First-principles data

Formula & Symmetry & Method & Magnetic moment per atom [μB/atom] \\
\hline
Rb2LiSb & No. 194 & DFT (r2SCAN) & 0.00 \\